rev-vdW-DF2 gives HfTaIn4 (space group P4/mmm) (+2% biaxial strain in the (001) plane) a computed E_g of 0.00 eV. HSE06+D3(BJ) predicts that ZrPtSSe3 (space group Pm) has a computed E_g of 0.76 eV.